According to r2SCAN meta-GGA, an O atom (bonded to 3 Ga; 2.87 Å from the defect) at an O vacancy holding one H (charge +1; as H on metal; the missing O was bonded to 2 Ga and 2 Zn; nearest metals Zn at 1.9 Å, Ga at 1.9 Å, Zn at 2.4 Å, Ga at 2.4 Å and Zn at 3.4 Å) in a-GaZnO (Ga:Zn = 2:1) (remark: such values missed their lab check; a learned potential made the glass) has a quadrupole coupling C_Q of ¹⁷O of 5.97 MHz and a field-gradient asymmetry η of 0.36.
At the LAK on r²SCAN geometries level, a Ga atom (neighbours O at 1.86, 1.89 and 1.92 Å; nearest metal Ga at 3.03 Å; 1.66 Å from the defect) with the most spin in its sphere at an O vacancy with one H 3.7 Å away (charge 0; as H on metal; the missing O was bonded to 3 Ga; the metals nearest to the vacant site are Ga at 1.7 Å, In at 2.2 Å, In at 2.3 Å, In at 3.0 Å and Ga at 3.4 Å) in a-InGaO (In:Ga = 1:2) (remark: a learned potential made the glass; this form is never the stable one in HSE06) shows a net s spin on the atom (in its PAW sphere) of 0.104 electrons, a net p spin on the atom (in its PAW sphere) of 0.096 electrons and a net d spin on the atom (in its PAW sphere) of 0.005 electrons.
At the HSE06 hybrid DFT level, interstitial F near the interface of amorphous HfO2 on amorphous InGaZn4O7 (1.9 Å into the amorphous InGaZn4O7 from interface 1, bonded to 2 Zn at charge -1, Fermi level at the VBM of amorphous InGaZn4O7, against F2 molecules) (remark: one site in one model; includes a wider rearrangement of the stack; the defect moves or rebonds away from this site; not checked against measurements) shows a formation energy (charge -1) of 0.03 eV.
According to DFT-LDA, HfO2:(Y,Ta) in the polar Pca2₁ phase, on 6.25% and 6.25% of cation sites respectively (clamped to the polar phase's (001) plane at 0% biaxial strain, in its own lowest orientation, one quasi-random Hf28Y2Ta2O64 cell) (remark: not checked against measurements) has a shortest edge of the pseudocubic cell of 4.989 Å, a middle edge of the pseudocubic cell of 5.009 Å and a longest edge of the pseudocubic cell of 5.189 Å.